{"compound": "anatase-phase TiO₂", "system": "epitaxial (101) film, -2% in-plane biaxial strain, C2/m symmetry", "method": "DFT (PBEsol)", "remark": "not checked against measurements", "lowest zone-center optical phonon (24-atom cell, no LO-TO splitting) [cm-1]": 59, "highest zone-center optical phonon (24-atom cell, no LO-TO splitting) [cm-1]": 830}
{"compound": "a (001) superlattice of rutile TiO2 and SnO2", "system": "3 and 3 cation planes in turn, stress-free, space group Amm2", "method": "DFT (PBEsol)", "remark": "not checked against measurements", "lowest zone-center optical phonon (36-atom cell, no LO-TO splitting) [cm-1]": 46, "highest zone-center optical phonon (36-atom cell, no LO-TO splitting) [cm-1]": 767}
{"compound": "rock-salt MgO supercell with 4 of its 16 Mg atoms replaced by Be", "system": "single SQS, (001) film coherently strained to NbN, space group P1", "method": "DFT (PBEsol)", "remark": "not checked against measurements; the rock-salt cell is far from its ideal form", "lowest zone-center optical phonon (32-atom cell, no LO-TO splitting) [cm-1]": 114, "highest zone-center optical phonon (32-atom cell, no LO-TO splitting) [cm-1]": 897}